{"compound": "gas-phase ion-pair formation e⁻ + In(allyl)2 → In(allyl)⁺ + allyl⁻ + e⁻", "method": "B2GP-PLYP-D3(BJ)//ωB97X-D3(BJ)", "remark": "not checked against measurements", "thermochemical threshold energy at 0 K [eV]": 6.66}